ScRuGa (Imma)
functional: PBEsol+DMFT
calculated band gap: 0.0 eV

NbRu₂Al (P4/mmm)
functional: PBEsol+DMFT
calculated band gap: 0.0 eV

Zr₂Co₂Ni (Immm)
functional: DFT-r2SCAN
unit-cell edge length a: 3.955 angstrom
lattice constant b: 5.032 angstrom
c lattice constant: 7.484 angstrom
volumetric mass density: 8.003 g/cm3
mean nearest-neighbour (NN) spacing: 2.424 angstrom
average distance from Ni to its 4 nearest neighbors: 2.411 angstrom

NiSnBi₂ (P3m1)
functional: PBEsol+DMFT
largest long-lived d-shell local moment in the paramagnetic state: 0.112 μ_B
largest instantaneous d-shell magnetic moment: 0.972 μ_B
quasiparticle mass enhancement: 1.278

Ta5VPdAu (Pm), 2 + 2 superlattice
functional: DFT-PBEsol
volume per atom: 17 Å3/atom

Bi₂VSbO₈ (I4̄), superlattice period 1 + 1
functional: DD-RSH-CAM
calculated band gap: 4.2 eV

HfMn₂P₂ (I4/mmm)
functional: DFT-PBEsol
volume per atom: 13 Å3/atom

InBiV₂O₈ (P2/c), superlattice period 2 + 2
functional: MS0
electron effective mass: 1.45 m_0

Mg4Co2Zn3Cd3 (R-3m), 2 + 2 superlattice
functional: MACE-MPA-0 (machine-learned potential)
volume per atom: 18 Å3/atom

La₂Rh₄Si₄ON (P4/mmm), superlattice period 1 + 1
functional: DFT-PBEsol
E_form: -1.4 eV atom⁻¹

Mo₂Fe₃Co₂Ni₃ (Pc), superlattice period 2 + 2
functional: DFT-PBEsol
magnetic moment per atom: 0.7 μB/atom

ordered Si₀.₅Ge₀.₅O₂ (P2₁), superlattice period 2 + 2
functional: DFT-r2SCAN
electron effective mass: 0.55 m_0

TaIr (P4/mmm)
functional: DFT-HSE06
remark: doubtful: it includes the strain energy of another functional's geometry
E_form: -0.7 eV atom⁻¹

Ir3Sn (Pm-3m)
functional: LAK
remark: doubtful: it includes the strain energy of another functional's geometry
E_form: 0.1 eV atom⁻¹

SnSe2 (I-42d)
functional: DD-RSH-CAM
calculated band gap: 2.6 eV
experiment: SnSe2 (phase not stated): band gap 1.0 eV (single crystal, indirect)

TiNiGeSi (Pm)
functional: DFT-PBEsol
electronic DOS in a window of about ±0.4 eV centered on the Fermi energy: 0.574 states/eV per atom

MnCoNi₂ (P4/mmm)
functional: PET-OMat-S (machine-learned potential)
Voigt–Reuss–Hill shear modulus: 83.66 GPa
E_Hill: 213.0 GPa
C11: 198.2 GPa
C12: 134.0 GPa
C13: 123.5 GPa
C33: 255.5 GPa

TiRhCu₄ (F4̄3m)
functional: optB88-vdW
E_form: -0.2 eV atom⁻¹

U₂SbAsSe₂ (P2₁/m), superlattice period 2 + 2
functional: DFT-r2SCAN
electronic DOS in a window of about ±0.4 eV centered on the Fermi energy: 0.832 states/eV per atom
spin polarization near the Fermi level: 79.24 %
max. atomic spin moment ms: 2.523 μ_B

Ti₂Pt₂CuPdAu₂ (P4̄m2), superlattice period 1 + 1
functional: LAK
electronic DOS in a window of about ±0.4 eV centered on the Fermi energy: 0.541 states/eV per atom

Ni2B (P63/mmc)
functional: RPA@r2SCAN
E_form: 0.0 eV atom⁻¹
experiment: Ni2B (tetragonal, I4/mcm): formation enthalpy -63.8 kJ/mol (298 K)

LaZrCo₂SiGe (P2/c), superlattice period 2 + 2
functional: MACE-MPA-0 (machine-learned potential)
volume per atom: 18 Å3/atom

InBr (Fm3̄m)
functional: DFT-HSE06
hole effective mass mh* harmonically averaged over directions: 0.310 m_0

LaRuAl3 (Pm-3m)
functional: DFT-PBEsol
electronic DOS in a window of about ±0.4 eV centered on the Fermi energy: 0.309 states/eV per atom
Voigt–Reuss–Hill shear modulus: 56.74 GPa
E_Hill: 142.3 GPa
C11: 241.0 GPa
C12: 24.00 GPa
C44: 35.62 GPa

W₂IrCo (P4/mmm)
functional: DFT-PBEsol
E_form: -0.1 eV atom⁻¹

LiLuPdSi (F-43m)
functional: DFT (LDA)
remark: doubtful: it includes the strain energy of another functional's geometry
E_form: -0.8 eV atom⁻¹

LuHBr₂ (P6₃/mmc)
functional: PET-OMAD-S+D3(BJ) (machine-learned potential)
E_form: -1.6 eV atom⁻¹

NaLiPbGeBr₆ (R3)
functional: DFT-PBEsol
volume per atom: 29 Å3/atom

MnAl2Ga (P63/mmc)
functional: EV93
electronic DOS in a window of about ±0.4 eV centered on the Fermi energy: 0.638 states/eV per atom
spin polarization near the Fermi level: -71.05 %
max. atomic spin moment ms: 1.617 μ_B

SrAg₂Al (Cmcm)
functional: DFT-r2SCAN
volume per atom: 24 Å3/atom

ordered TiSe₀.₅S₀.₅ (P6̄m2), superlattice period 1 + 1
functional: DFT-r2SCAN
volumetric mass density: 5.380 g/cm3
mean nearest-neighbour (NN) spacing: 2.512 angstrom
unit-cell edge length a: 3.342 angstrom
c lattice constant: 6.599 angstrom
average distance from Se to its 6 nearest neighbors: 2.594 angstrom
average distance from S to its 6 nearest neighbors: 2.485 angstrom

Zr₄TaWAu₂ (Pmma), superlattice period 2 + 2
functional: DFT-r2SCAN
electronic DOS in a window of about ±0.4 eV centered on the Fermi energy: 0.864 states/eV per atom